Calculated properties

monoclinic (P21/c) Hf0.5Zr0.5O2 with Sc on 6.25% of the cation sites and F on 3.12% of the anion sites, stress-free, one quasi-random Hf15Zr15Sc2O62F2 cell / DFT (LDA) / mean static permittivity (at fixed strain): 18.0 / lowest principal static permittivity (at fixed strain): 14.9 / middle principal static permittivity (at fixed strain): 18.8 / highest principal static permittivity (at fixed strain): 20.3
tetragonal (P42/nmc) ZrO2 with Ce on 6.25% of the cation sites, stress-free, one quasi-random Zr30Ce2O64 cell / DFT (r2SCAN) (remark: the same calculation in r2SCAN+rVV10 missed its lab check) / mean static permittivity (at fixed strain): 55.5 / lowest principal static permittivity (at fixed strain): 19.3 / middle principal static permittivity (at fixed strain): 72.8 / highest principal static permittivity (at fixed strain): 74.5